Calculated properties

* a free-standing (-111) film of 6 cation layers cut from monoclinic (P21/c) ZrO2, with 2 H2O taken up on each face, doped with 1 Ti for Zr per 44 Å² cell, dopants in the middle layers: PBEsol on r²SCAN+rVV10 geometries (remark: not checked against measurements) energy to dissolve rutile TiO2 in the host and precipitate monoclinic ZrO2 0.346 eV per Ti
* slab model of the monoclinic HfO2 (-111) surface (P21/c, free-standing, 6 cation layers), with 2 H2O taken up on each face, doped with 1 Ti for Hf per 44 Å² cell, dopants in the outermost cation layer: LDA on r²SCAN+rVV10 geometries (remark: not checked against measurements) energy to dissolve rutile TiO2 in the host and precipitate monoclinic HfO2 0.210 eV per Ti